Simulation summary

Task: estimate the r²SCAN result for a bromine atom occupying an oxygen lattice site (BrO) in α-Al2O3 (charge +1).
Answer: displacement of Br from the lattice site 0.18 Å